Computed values

GaSb (gallium antimonide), Ga-site Nb | HSE | nearest-neighbor Nb-Sb distance (charge state 0) 2.70 angstrom | distance of the Nb atom from the lattice site, charge 0 0.12 angstrom